Simulation summary

* Cu3O2 (R-3m, no. 166): r²SCAN shear modulus 12 GPa, Young's modulus 35 GPa
* SrRh3Si2 (Imma, no. 74): r²SCAN shear modulus 86 GPa, Young's modulus 218 GPa
* NaAlSe2 (I4/mcm, no. 140): r²SCAN shear modulus 12 GPa, Young's modulus 32 GPa
* Y2HfN2 (Immm): r²SCAN shear modulus 80 GPa, Young's modulus 199 GPa
* antiperovskite Sr3SnO: r²SCAN shear modulus 40 GPa, Young's modulus 95 GPa
* Ti4WC5 (I4/m, no. 87): r²SCAN shear modulus 221 GPa, Young's modulus 530 GPa
* Ba2TiSnO6 (Fm-3m, no. 225): r²SCAN shear modulus 108 GPa, Young's modulus 267 GPa
* Pt7SnGe2 (I4/mmm, no. 139): r²SCAN shear modulus 58 GPa, Young's modulus 160 GPa
* Ti2InN MAX phase: r²SCAN shear modulus 97 GPa, Young's modulus 239 GPa
* MgInAlTe4 (I-4, no. 82): r²SCAN shear modulus 15 GPa, Young's modulus 39 GPa
* W3B (Cmcm, no. 63): r²SCAN shear modulus 139 GPa, Young's modulus 365 GPa
* Ti7WN8 (Fm-3m, no. 225): r²SCAN shear modulus 190 GPa, Young's modulus 473 GPa
* BiSb7Te12 (C2/m): r2SCAN+rVV10 shear modulus 20 GPa, Young's modulus 49 GPa
* CuTaO3 (C2/m): r2SCAN+U shear modulus 31 GPa, Young's modulus 80 GPa
* Pr2Pt2In (P4/mbm, no. 127): GGA-PBEsol shear modulus 34 GPa, Young's modulus 92 GPa
* In2Bi (P6_3/mmc, no. 194): DFT-LDA shear modulus 10 GPa, Young's modulus 29 GPa
* ZnScGaO4 (R3m, no. 160): r2SCAN+rVV10 shear modulus 68 GPa, Young's modulus 182 GPa
* Sc2CS (R-3m, no. 166): r²SCAN shear modulus 98 GPa, Young's modulus 236 GPa
* TaRu3 (P-6m2): r²SCAN shear modulus 60 GPa, Young's modulus 169 GPa
* VFe6Ge (R-3m, no. 166): r²SCAN shear modulus 75 GPa, Young's modulus 194 GPa
* Mg2Ti3O8 (P6_3mc, no. 186): r2SCAN+rVV10 shear modulus 70 GPa, Young's modulus 183 GPa
* Ga4GeSb2Te (I-42m): r2SCAN+rVV10 shear modulus 34 GPa, Young's modulus 85 GPa
* Cu2ScSe3 (C2/m, no. 12): r²SCAN shear modulus 20 GPa, Young's modulus 53 GPa
* Ce2Co15Al2 (R-3m): r²SCAN shear modulus 52 GPa, Young's modulus 139 GPa